At the PBEsol level, GaTi3Mg2O8 (space group R-3m) (in the unit cell of Mg2Al3GaO8) shows an electronic density of states near the Fermi level (within about 0.4 eV) of 0.439 states/eV per atom.

According to rSCAN, Ga5InP2Sb4 (space group P3m1) (in the unit cell of InGa5P2As4) has an electronic density of states near the Fermi level (within about 0.4 eV) of 0.087 states/eV per atom.